Calculated properties

Compound	Space group	Theory	Remark	Result
ZnCuAgSiTe4	I-4	ensemble Monte Carlo (on r2SCAN's valleys corrected by HSE06)	-	(v_peak − vd(2E_peak))/v_peak for electrons 12 %; maximum of the electron velocity–field curve 0.80 10⁷ cm/s; field required for 90% of maximum electron velocity 9.2 kV/cm; electron drift mobility in the field direction from Monte Carlo simulation 1200 cm²/(V s); average electron energy at 20 kV/cm 0.149 eV; transient electron drift velocity averaged over the initial 50 nm at 20 kV/cm 1.04 10⁷ cm/s
ZrCa2O4	Pbam	ensemble Monte Carlo (on r2SCAN's valleys corrected by HSE06)	-	(v_peak − vd(2E_peak))/v_peak for electrons 21 %; maximum of the electron velocity–field curve 1.37 10⁷ cm/s; field required for 90% of maximum electron velocity 1200 kV/cm; electron drift mobility in the field direction from Monte Carlo simulation 45 cm²/(V s); electric field at peak electron drift velocity 2000 kV/cm; average electron energy at 300 kV/cm 0.053 eV
ZnCd2Te3	Cc	ensemble Monte Carlo (on r2SCAN's valleys corrected by HSE06)	-	(v_peak − vd(2E_peak))/v_peak for electrons 33 %; maximum of the electron velocity–field curve 1.45 10⁷ cm/s; transient electron drift velocity averaged over the initial 50 nm at 100 kV/cm 4.13 10⁷ cm/s; drift velocity of electrons in an electric field of 100 kV/cm 0.47 10⁷ cm/s
AlCd2AgTe4	I-42m	ensemble Monte Carlo (on r2SCAN's valleys corrected by HSE06)	-	(v_peak − vd(2E_peak))/v_peak for electrons 25 %; maximum of the electron velocity–field curve 1.44 10⁷ cm/s; transient electron drift velocity averaged over the initial 50 nm at 100 kV/cm 3.65 10⁷ cm/s; drift velocity of electrons in an electric field of 100 kV/cm 0.63 10⁷ cm/s
lithium gallate	Pna21	ensemble Monte Carlo (on r2SCAN's valleys corrected by HSE06)	-	(v_peak − vd(2E_peak))/v_peak for electrons 26 %; maximum of the electron velocity–field curve 2.19 10⁷ cm/s; field required for 90% of maximum electron velocity 550 kV/cm; electron drift mobility in the field direction from Monte Carlo simulation 210 cm²/(V s); electric field at peak electron drift velocity 750 kV/cm; average electron energy at 20 kV/cm 0.042 eV
MgHgSe2	P-4m2	ensemble Monte Carlo (on r2SCAN's valleys corrected by HSE06)	-	(v_peak − vd(2E_peak))/v_peak for electrons 26 %; maximum of the electron velocity–field curve 1.67 10⁷ cm/s; field required for 90% of maximum electron velocity 27 kV/cm; electron drift mobility in the field direction from Monte Carlo simulation 550 cm²/(V s); electric field at peak electron drift velocity 35 kV/cm; average electron energy at 100 kV/cm 1.056 eV
digallium pentatelluride	I4/m	ensemble Monte Carlo (on r2SCAN's valleys corrected by HSE06)	with couplings borrowed from higher states	(v_peak − vd(2E_peak))/v_peak for electrons 16 %; maximum of the electron velocity–field curve 0.59 10⁷ cm/s; field required for 90% of maximum electron velocity 20 kV/cm; electron drift mobility in the field direction from Monte Carlo simulation 370 cm²/(V s); average electron energy at 20 kV/cm 0.076 eV; transient electron drift velocity averaged over the initial 50 nm at 20 kV/cm 0.52 10⁷ cm/s
AlNaTe2	I4/mcm	ensemble Monte Carlo (on r2SCAN's valleys corrected by HSE06)	with the atoms held under strain	(v_peak − vd(2E_peak))/v_peak for electrons 23 %; maximum of the electron velocity–field curve 0.97 10⁷ cm/s; field required for 90% of maximum electron velocity 59 kV/cm; electron drift mobility in the field direction from Monte Carlo simulation 150 cm²/(V s); electric field at peak electron drift velocity 78 kV/cm; average electron energy at 100 kV/cm 0.364 eV